Relaxed structures from a DFT study of AlH(CH3) adsorbed on Al/Ni-terminated NiAl(110) precovered with 2.4 (Cp) per nm²

They can include metastable forms and reference structures, such as a clean host or a free molecule. Learned potentials proposed many of the starting structures, and made any amorphous part.

A slab (Al57C21H24Ni56), relaxed in rev-vdW-DF2 with the first 56 atoms held:
158
Lattice="14.112 0 0 -4.704 11.6418 0 0 0 22.5" pbc="T T F"
Ni 0 0 6
Ni 7.056 0 6
Al 4.704 0.832 6
Al 11.76 0.832 6
Ni 2.352 1.663 6
Ni 9.408 1.663 6
Al 0 2.495 6
Al 7.056 2.495 6
Ni 4.704 3.326 6
Ni 11.76 3.326 6
Al 2.352 4.158 6
Al 9.408 4.158 6
Ni 0 4.989 6
Ni 7.056 4.989 6
Al -2.352 5.821 6
Al 4.704 5.821 6
Ni 2.352 6.652 6
Ni 9.408 6.652 6
Al 0 7.484 6
Al 7.056 7.484 6
Ni -2.352 8.316 6
Ni 4.704 8.316 6
Al 2.352 9.147 6
Al 9.408 9.147 6
Ni 0 9.979 6
Ni 7.056 9.979 6
Al -2.352 10.81 6
Al 4.704 10.81 6
Ni 3.528 0 8.037
Ni 10.584 0 8.037
Al 1.176 0.832 8.037
Al 8.232 0.832 8.037
Ni 5.88 1.663 8.037
Ni 12.936 1.663 8.037
Al 3.528 2.495 8.037
Al 10.584 2.495 8.037
Ni 1.176 3.326 8.037
Ni 8.232 3.326 8.037
Al -1.176 4.158 8.037
Al 5.88 4.158 8.037
Ni 3.528 4.989 8.037
Ni 10.584 4.989 8.037
Al 1.176 5.821 8.037
Al 8.232 5.821 8.037
Ni -1.176 6.652 8.037
Ni 5.88 6.652 8.037
Al 3.528 7.484 8.037
Al 10.584 7.484 8.037
Ni 1.176 8.316 8.037
Ni 8.232 8.316 8.037
Al -1.176 9.147 8.037
Al 5.88 9.147 8.037
Ni -3.528 9.979 8.037
Ni 3.528 9.979 8.037
Al 1.176 10.81 8.037
Al 8.232 10.81 8.037
Al 11.745 0.824 10.035
Al 0 2.514 10.036
Ni 4.719 3.304 10.039
Ni 11.779 3.331 10.036
Al 2.349 4.158 10.003
Ni 2.348 6.651 10.039
Ni 9.409 6.656 9.963
Al 2.347 9.144 9.994
Ni -0.022 9.999 10.035
Ni 0.03 0.03 10.081
Ni 7.07 0.033 10.08
Al 4.702 0.832 10.092
Ni 2.334 1.623 10.088
Ni 9.381 1.639 10.137
Al 7.063 2.498 10.135
Al 9.391 4.137 10.052
Ni -0.009 5.003 10.145
Ni 7.073 4.991 10.089
Al -2.333 5.827 10.062
Al 4.717 5.84 10.065
Al -0.017 7.464 10.067
Al 7.039 7.483 10.066
Ni -2.37 8.317 10.092
Ni 4.71 8.306 10.146
Al 9.428 9.173 10.054
Ni 7.035 9.983 10.087
Al -2.361 10.807 10.139
Al 4.714 10.804 10.064
Ni 1.176 3.398 11.937
Ni 3.494 4.978 11.928
Ni 10.586 4.996 11.919
Ni 1.201 8.325 11.927
Ni 8.24 8.33 11.925
Ni 3.487 9.891 11.924
Ni 12.922 1.681 11.966
Ni 5.779 1.693 12.149
Al 3.465 2.552 12.059
Al 10.595 2.566 12.056
Al 5.838 4.188 12.061
Al 8.294 5.888 12.073
Ni -1.177 6.611 12.118
Ni 5.882 6.67 12.114
Al 10.524 7.419 12.081
Al -1.132 9.111 12.065
Al 1.211 10.76 12.056
Al 8.283 10.777 12.053
Ni -1.104 11.64 12.148
Ni 5.888 11.618 12.11
Al 8.265 0.737 12.186
Al 1.101 0.934 12.218
Ni 8.24 3.437 12.174
Al 1.214 5.84 12.215
Al 3.483 7.451 12.2
Ni -3.502 9.858 12.189
Al -1.189 4.109 12.279
Al 5.884 9.161 12.254
H 5.684 11.521 13.645
Al 11.895 0.911 13.897
C 6.398 1.308 14.142
C 5.978 2.675 14.07
C 7.197 3.523 14.079
C -2.413 9.791 14.078
C -1.237 10.696 14.077
C 1.518 0.377 14.236
C 2.982 0.397 14.165
C 7.865 1.258 14.198
C 8.329 2.649 14.165
C -3.588 10.611 14.184
C -1.176 6.176 14.358
C 5.926 7.158 14.356
H 5.032 3.036 14.48
H 7.199 4.519 14.522
H 6.808 6.534 14.483
H -2.022 6.847 14.489
C 5.963 8.6 14.518
H -2.368 8.799 14.531
H -0.272 10.372 14.473
H 5.779 0.514 14.559
H 3.569 1.225 14.56
H 9.282 2.965 14.589
C -1.279 4.749 14.579
H 4.239 5.72 14.643
C 0.192 6.527 14.59
C 4.586 6.751 14.624
H 0.581 7.543 14.588
H 9.594 10.246 14.618
H 11.891 4.219 14.717
H 6.88 9.173 14.661
H 8.371 0.522 14.828
H 0.984 1.087 14.871
C 0.005 4.265 14.902
C 0.913 5.35 14.893
C 3.811 7.899 14.901
C 4.658 9.028 14.856
H 4.354 10.057 15.028
H 0.261 3.226 15.098
H 1.979 5.285 15.097
H 2.747 7.916 15.126
C 12.004 0.948 15.866
H 12.897 1.474 16.236
H 11.122 1.454 16.295
H 7.314 11.567 16.278

A slab (Al57C21H24Ni56), relaxed in rev-vdW-DF2 with the first 56 atoms held:
158
Lattice="14.112 0 0 -4.704 11.6418 0 0 0 22.5" pbc="T T F"
Ni 0 0 6
Ni 7.056 0 6
Al 4.704 0.832 6
Al 11.76 0.832 6
Ni 2.352 1.663 6
Ni 9.408 1.663 6
Al 0 2.495 6
Al 7.056 2.495 6
Ni 4.704 3.326 6
Ni 11.76 3.326 6
Al 2.352 4.158 6
Al 9.408 4.158 6
Ni 0 4.989 6
Ni 7.056 4.989 6
Al -2.352 5.821 6
Al 4.704 5.821 6
Ni 2.352 6.652 6
Ni 9.408 6.652 6
Al 0 7.484 6
Al 7.056 7.484 6
Ni -2.352 8.316 6
Ni 4.704 8.316 6
Al 2.352 9.147 6
Al 9.408 9.147 6
Ni 0 9.979 6
Ni 7.056 9.979 6
Al -2.352 10.81 6
Al 4.704 10.81 6
Ni 3.528 0 8.037
Ni 10.584 0 8.037
Al 1.176 0.832 8.037
Al 8.232 0.832 8.037
Ni 5.88 1.663 8.037
Ni 12.936 1.663 8.037
Al 3.528 2.495 8.037
Al 10.584 2.495 8.037
Ni 1.176 3.326 8.037
Ni 8.232 3.326 8.037
Al -1.176 4.158 8.037
Al 5.88 4.158 8.037
Ni 3.528 4.989 8.037
Ni 10.584 4.989 8.037
Al 1.176 5.821 8.037
Al 8.232 5.821 8.037
Ni -1.176 6.652 8.037
Ni 5.88 6.652 8.037
Al 3.528 7.484 8.037
Al 10.584 7.484 8.037
Ni 1.176 8.316 8.037
Ni 8.232 8.316 8.037
Al -1.176 9.147 8.037
Al 5.88 9.147 8.037
Ni -3.528 9.979 8.037
Ni 3.528 9.979 8.037
Al 1.176 10.81 8.037
Al 8.232 10.81 8.037
Ni 7.035 0.028 10.04
Ni 2.364 1.629 10.047
Al -0.001 2.489 10.032
Ni 11.79 3.33 10.038
Al 2.343 4.146 9.999
Al -2.337 5.83 10.05
Ni 2.352 6.648 10.037
Ni 9.41 6.656 9.961
Al 2.356 9.151 9.99
Al 4.7 0.829 10.098
Al 11.748 0.822 10.06
Ni 9.41 1.677 10.098
Al 7.057 2.511 10.13
Ni 4.739 3.327 10.071
Al 9.393 4.153 10.054
Ni -0.02 4.971 10.141
Ni 7.044 4.977 10.146
Al 4.721 5.85 10.074
Al -0.016 7.449 10.074
Al 7.045 7.478 10.053
Ni -2.337 8.331 10.145
Ni 4.724 8.332 10.136
Al 9.43 9.158 10.058
Ni -0.038 9.973 10.07
Ni 7.039 9.977 10.071
Al -2.355 10.798 10.132
Al 4.718 10.824 10.06
Ni 9.408 11.627 10.062
Ni 1.18 3.348 11.945
Ni 3.458 4.977 11.903
Ni 10.604 4.998 11.925
Ni 1.247 8.316 11.9
Ni 8.224 8.329 11.928
Ni 3.498 9.933 11.931
Ni 12.967 1.651 12.009
Al 8.212 0.798 12.068
Al 1.142 0.876 12.092
Al 3.495 2.553 12.059
Al 10.634 2.567 12.063
Al 8.302 5.873 12.069
Ni -1.183 6.549 12.095
Ni 5.889 6.738 12.091
Al 10.52 7.44 12.074
Al 1.195 10.743 12.055
Al 8.23 10.779 12.081
Ni 10.503 0.034 12.165
Ni 3.512 0.08 12.155
Ni 5.874 1.575 12.15
Ni 8.313 3.349 12.158
Al 5.804 4.232 12.17
Al 1.2 5.82 12.206
Al 3.503 7.467 12.196
Al -1.095 9.058 12.171
Al 5.882 9.205 12.248
Ni -3.566 9.952 12.167
Al -1.174 4.076 12.282
H 10.18 0.167 13.678
Al 11.894 0.883 13.928
C 2.536 0.16 14.088
C 6.912 1.483 14.059
C 5.729 2.302 14.127
C 8.083 2.397 14.082
C -3.333 10.887 14.111
C -0.984 10.99 14.139
C 6.124 3.714 14.206
C 7.591 3.733 14.173
C -2.838 9.552 14.191
C -1.372 9.576 14.214
C -1.058 6.206 14.319
C 5.775 7.109 14.306
H 6.535 6.34 14.435
H -1.794 6.999 14.443
H 6.966 0.484 14.497
H 2.479 1.166 14.509
H 9.047 2.087 14.486
C 6.044 8.511 14.546
H -4.3 11.188 14.515
H -0.037 11.345 14.549
H 4.79 1.949 14.556
H 8.188 4.556 14.568
C -1.364 4.82 14.584
H 3.873 5.95 14.576
C 0.351 6.363 14.56
C 4.375 6.916 14.565
H 0.877 7.316 14.566
H -3.433 8.724 14.579
H 7.045 8.931 14.646
H 11.737 4.425 14.677
H -0.809 8.887 14.848
C -0.168 4.164 14.938
H 5.572 4.401 14.851
C 0.885 5.107 14.918
C 3.808 8.16 14.912
C 4.832 9.134 14.908
H 1.93 4.89 15.127
H 2.76 8.35 15.132
H 4.702 10.193 15.123
H -0.067 3.104 15.161
C 12.027 0.896 15.898
H 13.063 1.033 16.245
H 11.429 1.716 16.329
H 6.946 11.594 16.323

A slab (Al57C21H24Ni56), relaxed in rev-vdW-DF2 with the first 56 atoms held:
158
Lattice="14.112 0 0 -4.704 11.6418 0 0 0 22.5" pbc="T T F"
Ni 0 0 6
Ni 7.056 0 6
Al 4.704 0.832 6
Al 11.76 0.832 6
Ni 2.352 1.663 6
Ni 9.408 1.663 6
Al 0 2.495 6
Al 7.056 2.495 6
Ni 4.704 3.326 6
Ni 11.76 3.326 6
Al 2.352 4.158 6
Al 9.408 4.158 6
Ni 0 4.989 6
Ni 7.056 4.989 6
Al -2.352 5.821 6
Al 4.704 5.821 6
Ni 2.352 6.652 6
Ni 9.408 6.652 6
Al 0 7.484 6
Al 7.056 7.484 6
Ni -2.352 8.316 6
Ni 4.704 8.316 6
Al 2.352 9.147 6
Al 9.408 9.147 6
Ni 0 9.979 6
Ni 7.056 9.979 6
Al -2.352 10.81 6
Al 4.704 10.81 6
Ni 3.528 0 8.037
Ni 10.584 0 8.037
Al 1.176 0.832 8.037
Al 8.232 0.832 8.037
Ni 5.88 1.663 8.037
Ni 12.936 1.663 8.037
Al 3.528 2.495 8.037
Al 10.584 2.495 8.037
Ni 1.176 3.326 8.037
Ni 8.232 3.326 8.037
Al -1.176 4.158 8.037
Al 5.88 4.158 8.037
Ni 3.528 4.989 8.037
Ni 10.584 4.989 8.037
Al 1.176 5.821 8.037
Al 8.232 5.821 8.037
Ni -1.176 6.652 8.037
Ni 5.88 6.652 8.037
Al 3.528 7.484 8.037
Al 10.584 7.484 8.037
Ni 1.176 8.316 8.037
Ni 8.232 8.316 8.037
Al -1.176 9.147 8.037
Al 5.88 9.147 8.037
Ni -3.528 9.979 8.037
Ni 3.528 9.979 8.037
Al 1.176 10.81 8.037
Al 8.232 10.81 8.037
Ni 7.035 0.028 10.04
Ni 2.365 1.629 10.047
Al 0 2.49 10.032
Ni 11.79 3.331 10.038
Al 2.343 4.147 9.999
Al -2.337 5.83 10.049
Ni 2.352 6.648 10.037
Ni 9.41 6.656 9.96
Al 2.356 9.151 9.99
Al 4.7 0.83 10.098
Al 11.747 0.823 10.06
Ni 9.41 1.677 10.098
Al 7.057 2.511 10.13
Ni 4.739 3.327 10.071
Al 9.393 4.153 10.053
Ni -0.02 4.971 10.142
Ni 7.043 4.977 10.146
Al 4.721 5.851 10.074
Al -0.016 7.449 10.074
Al 7.045 7.478 10.053
Ni -2.337 8.331 10.145
Ni 4.724 8.332 10.137
Al 9.429 9.158 10.058
Ni -0.039 9.973 10.071
Ni 7.038 9.978 10.072
Al -2.355 10.798 10.132
Al 4.718 10.824 10.06
Ni 9.408 11.627 10.062
Ni 1.18 3.349 11.946
Ni 3.458 4.978 11.903
Ni 10.604 4.999 11.925
Ni 1.247 8.317 11.9
Ni 8.224 8.329 11.928
Ni 3.498 9.933 11.931
Ni 12.967 1.652 12.009
Al 8.212 0.798 12.068
Al 1.142 0.877 12.092
Al 3.495 2.553 12.06
Al 10.635 2.568 12.063
Al 8.303 5.872 12.068
Ni -1.185 6.549 12.095
Ni 5.891 6.738 12.09
Al 10.519 7.441 12.073
Al 1.194 10.744 12.055
Al 8.229 10.78 12.081
Ni 10.504 0.033 12.165
Ni 3.513 0.079 12.156
Ni 5.874 1.577 12.151
Ni 8.315 3.347 12.158
Al 5.805 4.233 12.171
Al 1.201 5.82 12.204
Al 3.503 7.467 12.194
Al -1.096 9.058 12.172
Al 5.882 9.204 12.25
Ni -3.568 9.955 12.166
Al -1.174 4.077 12.284
H 10.185 0.156 13.68
Al 11.893 0.887 13.928
C 2.539 0.161 14.088
C 6.907 1.483 14.059
C 5.728 2.307 14.127
C 8.083 2.389 14.08
C -3.335 10.894 14.109
C -0.985 10.986 14.14
C 6.132 3.718 14.205
C 7.598 3.729 14.171
C -2.846 9.556 14.188
C -1.38 9.573 14.213
C -1.073 6.2 14.32
C 5.79 7.12 14.308
H 6.566 6.367 14.438
H -1.826 6.975 14.446
H 6.957 0.483 14.498
H 2.486 1.167 14.509
H 9.045 2.075 14.485
H 0.838 7.354 14.55
C 6.028 8.527 14.548
H -4.3 11.199 14.512
H -0.037 11.336 14.549
H 4.788 1.96 14.557
H 8.2 4.548 14.568
C -1.345 4.807 14.588
H 3.911 5.922 14.566
C 0.333 6.389 14.552
C 4.394 6.898 14.56
H -3.445 8.732 14.578
H 11.767 4.388 14.692
H 7.019 8.969 14.657
H -0.824 8.882 14.85
C -0.132 4.179 14.936
H 5.585 4.408 14.853
C 0.899 5.147 14.907
C 3.798 8.129 14.903
C 4.801 9.125 14.904
H 1.949 4.955 15.114
H 2.746 8.296 15.121
H 4.648 10.181 15.118
H -0.004 3.122 15.16
C 12.023 0.911 15.898
H 13.056 1.064 16.246
H 11.413 1.724 16.325
H 6.955 11.606 16.328

A slab (Al57C21H24Ni56), relaxed in rev-vdW-DF2 with the first 56 atoms held:
158
Lattice="14.112 0 0 -4.704 11.6418 0 0 0 22.5" pbc="T T F"
Ni 0 0 6
Ni 7.056 0 6
Al 4.704 0.832 6
Al 11.76 0.832 6
Ni 2.352 1.663 6
Ni 9.408 1.663 6
Al 0 2.495 6
Al 7.056 2.495 6
Ni 4.704 3.326 6
Ni 11.76 3.326 6
Al 2.352 4.158 6
Al 9.408 4.158 6
Ni 0 4.989 6
Ni 7.056 4.989 6
Al -2.352 5.821 6
Al 4.704 5.821 6
Ni 2.352 6.652 6
Ni 9.408 6.652 6
Al 0 7.484 6
Al 7.056 7.484 6
Ni -2.352 8.316 6
Ni 4.704 8.316 6
Al 2.352 9.147 6
Al 9.408 9.147 6
Ni 0 9.979 6
Ni 7.056 9.979 6
Al -2.352 10.81 6
Al 4.704 10.81 6
Ni 3.528 0 8.037
Ni 10.584 0 8.037
Al 1.176 0.832 8.037
Al 8.232 0.832 8.037
Ni 5.88 1.663 8.037
Ni 12.936 1.663 8.037
Al 3.528 2.495 8.037
Al 10.584 2.495 8.037
Ni 1.176 3.326 8.037
Ni 8.232 3.326 8.037
Al -1.176 4.158 8.037
Al 5.88 4.158 8.037
Ni 3.528 4.989 8.037
Ni 10.584 4.989 8.037
Al 1.176 5.821 8.037
Al 8.232 5.821 8.037
Ni -1.176 6.652 8.037
Ni 5.88 6.652 8.037
Al 3.528 7.484 8.037
Al 10.584 7.484 8.037
Ni 1.176 8.316 8.037
Ni 8.232 8.316 8.037
Al -1.176 9.147 8.037
Al 5.88 9.147 8.037
Ni -3.528 9.979 8.037
Ni 3.528 9.979 8.037
Al 1.176 10.81 8.037
Al 8.232 10.81 8.037
Ni 9.419 1.661 10.016
Al -0.005 2.478 10.05
Al 7.072 2.502 10
Al 2.35 4.155 9.998
Ni 2.334 6.68 10.023
Ni -2.34 8.275 10.024
Al 9.405 9.144 9.998
Ni 7.058 9.995 10.035
Al -2.343 10.819 10.047
Al 4.678 0.837 10.078
Al 11.733 0.815 10.056
Ni 2.345 1.65 10.124
Ni 4.713 3.341 10.053
Ni 11.777 3.328 10.105
Al 9.43 4.168 10.082
Ni -0.04 4.984 10.092
Ni 7.042 4.991 10.122
Al 4.726 5.831 10.064
Al 11.761 5.803 10.136
Ni 9.407 6.63 10.083
Al 0.008 7.489 10.086
Al 7.044 7.466 10.068
Ni 4.708 8.335 10.084
Al 2.357 9.159 10.12
Ni 0.044 9.998 10.101
Al 4.707 10.816 10.088
Ni 2.353 11.624 10.088
Ni 9.399 11.639 10.053
Ni 5.934 1.728 11.907
Ni 1.243 3.31 11.924
Ni 3.495 4.959 11.919
Ni 8.281 8.327 11.933
Ni -3.548 9.944 11.917
Ni 12.896 1.602 11.993
Ni 8.177 3.33 11.955
Al 3.522 7.435 12.049
Al -1.209 9.177 12.005
Ni 3.425 0.036 12.089
Al 8.243 0.889 12.096
Al 10.52 2.526 12.076
Al 1.212 5.76 12.06
Ni 5.868 6.627 12.135
Ni -1.132 6.718 12.138
Al 10.571 7.527 12.09
Al 5.969 9.128 12.069
Ni 3.622 9.96 12.129
Al 8.285 10.751 12.124
Al 1.086 0.84 12.25
Al 3.553 2.518 12.197
Al -1.109 4.025 12.204
Al 5.854 4.129 12.238
Ni 10.532 5.036 12.189
Al 8.206 5.819 12.184
Ni 1.181 8.263 12.153
Al 1.136 10.922 12.158
Ni 5.873 11.597 12.183
H 5.769 11.339 13.722
Al 11.829 0.925 13.954
C 10.863 6.072 14.087
C -2.018 6.896 14.072
C 2.21 8.185 14.062
C 1.05 9.032 14.137
C 3.407 9.066 14.058
C 2.947 10.419 14.119
C -1.385 4.629 14.231
C 11.267 4.697 14.187
C -0.899 6.007 14.151
C 1.482 10.437 14.184
C 3.141 0.264 14.301
C 5.996 6.311 14.311
H -1.038 10.96 14.419
C 1.724 0.394 14.547
H 0.075 6.303 14.542
H 9.946 6.447 14.536
H 2.243 7.186 14.502
H 5.374 7.188 14.483
H -2.018 7.912 14.471
H 4.353 8.765 14.509
H 3.559 11.232 14.51
C 3.722 1.551 14.577
H 4.792 1.755 14.608
H 10.633 3.916 14.604
H 4.474 4.685 14.584
C 5.524 4.969 14.566
C 7.407 6.304 14.612
H 0.108 8.699 14.575
H -3.668 11.193 14.618
H 8.012 7.209 14.666
H -0.866 3.889 14.843
H 0.982 11.153 14.842
C 1.465 1.726 14.927
C 2.686 2.436 14.941
C 6.619 4.18 14.958
C 7.774 5 14.989
H 0.486 2.139 15.157
H 6.6 3.115 15.18
H 2.793 3.493 15.175
H 8.769 4.662 15.265
C 11.923 1.115 15.914
H 12.358 2.075 16.231
H 12.542 0.315 16.353
H 10.919 1.038 16.359

A slab (Al56C20H20Ni56), relaxed in rev-vdW-DF2 with the first 56 atoms held:
152
Lattice="14.112 0 0 -4.704 11.6418 0 0 0 22.5" pbc="T T F"
Ni 0 0 6
Ni 7.056 0 6
Al 4.704 0.832 6
Al 11.76 0.832 6
Ni 2.352 1.663 6
Ni 9.408 1.663 6
Al 0 2.495 6
Al 7.056 2.495 6
Ni 4.704 3.326 6
Ni 11.76 3.326 6
Al 2.352 4.158 6
Al 9.408 4.158 6
Ni 0 4.989 6
Ni 7.056 4.989 6
Al -2.352 5.821 6
Al 4.704 5.821 6
Ni 2.352 6.652 6
Ni 9.408 6.652 6
Al 0 7.484 6
Al 7.056 7.484 6
Ni -2.352 8.316 6
Ni 4.704 8.316 6
Al 2.352 9.147 6
Al 9.408 9.147 6
Ni 0 9.979 6
Ni 7.056 9.979 6
Al -2.352 10.81 6
Al 4.704 10.81 6
Ni 3.528 0 8.037
Ni 10.584 0 8.037
Al 1.176 0.832 8.037
Al 8.232 0.832 8.037
Ni 5.88 1.663 8.037
Ni 12.936 1.663 8.037
Al 3.528 2.495 8.037
Al 10.584 2.495 8.037
Ni 1.176 3.326 8.037
Ni 8.232 3.326 8.037
Al -1.176 4.158 8.037
Al 5.88 4.158 8.037
Ni 3.528 4.989 8.037
Ni 10.584 4.989 8.037
Al 1.176 5.821 8.037
Al 8.232 5.821 8.037
Ni -1.176 6.652 8.037
Ni 5.88 6.652 8.037
Al 3.528 7.484 8.037
Al 10.584 7.484 8.037
Ni 1.176 8.316 8.037
Ni 8.232 8.316 8.037
Al -1.176 9.147 8.037
Al 5.88 9.147 8.037
Ni -3.528 9.979 8.037
Ni 3.528 9.979 8.037
Al 1.176 10.81 8.037
Al 8.232 10.81 8.037
Ni 7.038 0.036 10.042
Al 11.76 0.832 10.018
Ni 2.369 1.627 10.042
Al -0.004 2.486 10.032
Ni 11.772 3.338 10.043
Al 2.343 4.148 10.001
Ni 2.352 6.652 10.036
Ni 9.408 6.652 9.961
Al 2.361 9.157 10.001
Ni 7.043 9.967 10.043
Al 4.708 10.819 10.032
Al 4.704 0.832 10.098
Ni 9.403 1.692 10.059
Al 7.062 2.511 10.141
Ni 4.748 3.331 10.077
Al 9.386 4.153 10.064
Ni -0.023 4.972 10.139
Ni 7.038 4.981 10.145
Al -2.345 5.828 10.059
Al 4.719 5.854 10.08
Al -0.016 7.45 10.08
Al 7.049 7.477 10.059
Ni -2.335 8.324 10.144
Ni 4.727 8.332 10.139
Al 9.43 9.152 10.064
Ni -0.044 9.974 10.077
Al -2.358 10.794 10.141
Ni 9.413 11.613 10.059
Ni 12.937 1.638 11.95
Ni 1.168 3.341 11.94
Ni 3.453 4.98 11.905
Ni 10.593 4.96 11.939
Ni 1.251 8.325 11.905
Ni 8.223 8.345 11.939
Ni 3.536 9.964 11.94
Ni 10.583 0.025 11.95
Ni 3.519 0.078 12.148
Al 8.271 0.781 12.086
Al 1.137 0.882 12.085
Ni 5.888 1.585 12.149
Al 10.649 2.475 12.113
Al 3.494 2.553 12.054
Al 8.301 5.868 12.074
Ni -1.196 6.548 12.096
Ni 5.9 6.757 12.096
Al 10.515 7.437 12.074
Al 1.21 10.751 12.054
Al 8.167 10.83 12.113
Ni 8.336 3.323 12.176
Al 5.806 4.246 12.177
Al 1.196 5.825 12.2
Al 3.507 7.48 12.201
Al -1.102 9.059 12.177
Ni -3.632 9.982 12.175
Al -1.176 4.069 12.265
Al 5.88 9.235 12.266
C 2.544 0.197 14.076
C 6.863 1.465 14.076
C 5.717 2.326 14.131
C 8.07 2.326 14.098
C -3.367 10.977 14.097
C -1.014 10.978 14.132
C 6.166 3.726 14.198
C 7.635 3.686 14.175
C -2.932 9.618 14.175
C -1.462 9.579 14.199
C -1.099 6.168 14.319
C 5.803 7.139 14.32
H 6.879 0.457 14.495
H 2.527 1.205 14.495
H 4.758 2.012 14.544
H 9.019 1.978 14.51
H 6.559 6.368 14.451
H -1.853 6.941 14.451
H -4.316 11.325 14.509
H -0.055 11.293 14.544
H 8.258 4.479 14.59
C -1.371 4.77 14.565
H 3.895 5.985 14.578
C 0.307 6.353 14.558
C 4.398 6.951 14.56
H 0.81 7.319 14.576
C 6.073 8.538 14.566
H -3.555 8.824 14.588
H 11.742 4.348 14.665
H 7.071 8.961 14.666
C -0.158 4.136 14.902
H 5.645 4.428 14.855
C 0.873 5.105 14.892
C 3.83 8.199 14.895
H -0.94 8.876 14.855
C 4.859 9.17 14.905
H -0.035 3.075 15.11
H 1.923 4.91 15.097
H 2.779 8.392 15.101
H 4.735 10.23 15.112
